Computed values

Neutral interstitial S in In5S8 (space group I-4m2) (26-atom cell) was studied in r2SCAN, where its density of states within about 0.4 eV of the Fermi energy equals 0.041 states/eV per atom.
Within HSE06, a Ga-on-Al substitution in PdNi4AlP (space group P4/mmm) (1 in 4) is found to have a density of states within about 0.4 eV of the Fermi energy of 0.139 states/eV per atom.
Within PBEsol, ZrMo2B4 (space group Immm) is found to have a Debye temperature derived from elastic moduli of 798.2 K.
Within LDA, Mg3CoF8 (space group C2/m) (remark: doubtful: it includes the strain energy of another functional's geometry) is found to have an E_form of -3.24 eV/atom.
Within r²SCAN+D3(BJ), the (010) surface plane of Ga (gallium) (space group Cmcm) (16.0 Å film) is found to have a γ_surf of 0.91 J/m^2. Experimentally, Ga (Cmce) has a mean surface energy of 0.77 J/m² (293 K).
Within HSE06, a Lu-on-Y substitution (next to 2 Sb, 1 Sn and 3 Te) in Y8SnSb3Te4 (space group R-3m) (12.5% Lu) is found to have a density of states within about 0.4 eV of the Fermi energy of 0.302 states/eV per atom.
Within r2SCAN, a neutral vacancy on the Ti sublattice in BaTi2Nb2O6 (space group P4/mmm) (33-atom cell, from the pure elements) is found to have a formation energy of 4.46 eV.
Within HLE17, ZrSnS4 (space group Pmn21) is found to have a CBM effective mass of 0.57 mₑ.
Within r2SCAN, an O-on-S substitution (site 4 of 5) in Mo2Re2S5Te3 (space group Pm) (1 in 10) is found to have a density of states within about 0.4 eV of the Fermi energy of 0.419 states/eV per atom.
Within PBEsol, Mg2Ir2Al (space group Immm) is found to have a density of states within about 0.4 eV of the Fermi energy of 0.409 states/eV per atom.
Within PBEsol, WTi5C4Si2 (space group P3m1) is found to have a density of states within about 0.4 eV of the Fermi energy of 0.307 states/eV per atom.
Within LDA, the CaNi2Ga2(100) surface (space group I4/mmm) (6.1 Å film) is found to have a WF of 4.10 eV.
Within r2SCAN, the SnHg3Se4(110) surface (space group Pmn21) (11.4 Å film) is found to have a conduction band minimum below the vacuum level of 3.79 eV.
Within BEEF-vdW, La3Cu (space group Pnma) (remark: doubtful: it includes the strain energy of another functional's geometry) is found to have an E_form of -0.08 eV/atom.
Within PBEsol, the CaAs2(001) surface (space group Pnma) (15.5 Å film) is found to have a WF of 3.48 eV.
Ti2WSi2 (space group P4/mbm) was studied in r2SCAN, where its density of states within about 0.4 eV of the Fermi energy equals 0.426 states/eV per atom, its elastic constant C13 equals 112.1 GPa, its elastic constant C33 equals 257.7 GPa, its elastic constant C44 equals 145.3 GPa, its Poisson's ratio (Voigt–Reuss–Hill average) equals 0.227 and its longitudinal wave velocity of the polycrystalline aggregate equals 6.898 km s⁻¹.
Within HSE06, the (110) surface plane of CoTe2 (cobalt ditelluride) (space group C2/m) (10.0 Å film) is found to have a WF of 4.90 eV.
Tl3WO3F3 (space group R3) was studied in HSE06 (remark: doubtful: it relaxed to a cell whose proportions differ from the given one's by over 8%), where its calculated band gap Eg equals 4.60 eV.
Al substituting for Ge in Hf4SnGe (space group P4/mcc) (25% Al) was studied in r²SCAN+D3(BJ)-ATM, where its density of states within about 0.4 eV of the Fermi energy equals 0.474 states/eV per atom.
Neutral Nb on the Mo site (site 1 of 3) in NbMo11Al4 (space group I-42m) (32-atom cell) was studied in WC, where its density of states within about 0.4 eV of the Fermi energy equals 0.425 states/eV per atom.
Within PBEsol+DMFT, the ZrCo2Ni4(101) surface (space group I4/mmm) (3.7 Å film) is found to have a largest long-lived d-shell local moment in the paramagnetic state of 1.181 μ_B, a largest instantaneous d-shell magnetic moment of 1.720 μ_B and a mass enhancement m*/m of 2.699.
A Ga-on-Al substitution (site 6 of 7) in Ti4ZnAl11 (space group P4mm) (9.09% Ga) was studied in r2SCAN, where its a-axis lattice constant equals 3.878 Å, its unit-cell parameter c equals 16.42 Å, its ⟨d⟩ from the doped site to its 12 NNs equals 2.765 Å and its relative change in mean atomic volume equals -0.342 %.
Within r2SCAN, the Y4TaN5(110) surface (space group I4) (5.3 Å film) is found to have an average nearest-neighbor distance ⟨dNN⟩ of 2.171 Å, a height difference between the highest and lowest nuclei in the film of 4.051 Å and a smallest interatomic separation of 2.024 Å.
Within HISS, MgCdZn4O6 (space group Pm) is found to have a calculated maximum gap around the Fermi energy of 3.129 eV and a calculated highest occupied to lowest unoccupied eigenvalue gap of 3.129 eV.
the IrGe(110) surface (space group Pnma) (7.5 Å film) was studied in HSE03, where its density of states within about 0.2 eV of the Fermi energy equals 0.406 states/eV per atom.
Within rev-vdW-DF2, TaMoS3Se (space group Cm) is found to have a density of states within about 0.4 eV of the Fermi energy of 0.387 states/eV per atom.
the Mg2CdZn2Te5(100) surface (space group I-4m2) (8.9 Å film) was studied in PBEsol, where its VBM depth below vacuum equals 5.41 eV.
Within r²SCAN+SOC, the Y5CuTe4(110) surface (space group I4/m) (13.4 Å film) is found to have a WF of 3.41 eV.
Pb substituting for Al (site 2 of 4) in Ga2Al4AsSb5 (space group P3m1) (1 in 16) was studied in PBEsol (remark: doubtful: the moment doesn't fit the electron count, so bands are partly filled on this k-mesh), where its total spin moment ms of the cell equals 0.555 μ_B and its largest local magnetic moment (spin contribution) equals 0.056 μ_B.
Within r2SCAN, a neutral Cu interstitial in AuCu6Sn5 (space group P-6m2) (36-atom cell) is found to have a greatest distance moved by any host atom of 0.324 Å.
The (100) surface plane of EuHBr (europium hydride bromide) (space group P4/nmm) (6.1 Å film) was studied in HSE06, where its largest local magnetic moment (spin contribution) equals 6.732 μ_B.
Within PET-OMat-S (machine-learned potential), the Y5CuIn4(110) surface (space group P4/mmm) (4.9 Å film) is found to have a γ_surf of 0.85 J/m^2.